DFT results

ZrPtS2Se2, isolated sheet, +1.5% equibiaxial in-plane strain by r²SCAN -> hole mass (harmonic mean over directions) 0.774 m_e, energy relative to the unstrained cell 4.248 meV/atom, mean in-plane stress, positive in tension 1.226 N/m